First-principles data

crystal, symmetry, system, theory, remark, result
La2PtSe, P63/mmc, "neutral Se vacancy, 32-atom cell", GGA-PBEsol, -, density of states within about 0.4 eV of the Fermi energy 0.700 states/eV per atom
orthorhombic Sc₃P₂, "Pnma, no. 62", -, GGA-PBEsol, -, density of states within about 0.4 eV of the Fermi energy 0.753 states/eV per atom
orthorhombic Sr₃Pt₄Zn₄, "Immm, no. 71", -, r2SCAN+SOC, doubtful, density of states within about 0.4 eV of the Fermi energy 0.342 states/eV per atom
GeTiTe₃, -, "neutral Te monovacancy in a sheet, 30-atom host supercell", r²SCAN, -, density of states within about 0.4 eV of the Fermi energy 0.278 states/eV per atom; spin polarization near the Fermi level 74.36 %; total spin moment per cell 5.995 μ_B; max. atomic spin moment ms 1.042 μ_B
ZrSnPt3Se10, P3m1, -, HSE06+D3(BJ), -, density of states within about 0.4 eV of the Fermi energy 0.091 states/eV per atom
NbSi3C4, Pm, "N substituting for C (site 1 of 8), 1 in 16", mBEEF, -, density of states within about 0.4 eV of the Fermi energy 0.206 states/eV per atom
HfRhPtZn, I-4m2, "Ni substituting for Pt, 1 in 8", HSE, -, density of states within about 0.4 eV of the Fermi energy 0.240 states/eV per atom
rhombohedral Hf₅ZrN₆, "R32, no. 155", -, vdW-DF2, -, density of states within about 0.4 eV of the Fermi energy 0.260 states/eV per atom
Ga6N5As, Cm, "neutral O interstitial, 24-atom cell", HSE03, -, density of states within about 0.4 eV of the Fermi energy 0.019 states/eV per atom
cubic Ti₃AlC, "Pm3̄m, no. 221", "substitutional Ge impurity at the C site, site fraction 1/8", DFT-LDA, -, density of states within about 0.4 eV of the Fermi energy 0.772 states/eV per atom
spinel manganese ferrite, -, "substitutional Pt impurity at the Fe site, site fraction 1/8", SCAN+rVV10, -, density of states within about 0.4 eV of the Fermi energy 0.360 states/eV per atom; spin polarization near the Fermi level -33.40 %; total spin moment per cell 53.99 μ_B; max. atomic spin moment ms 4.523 μ_B
rhombohedral Sc₂NO, "R3̄m, no. 166", -, AM05, -, density of states within about 0.4 eV of the Fermi energy 0.257 states/eV per atom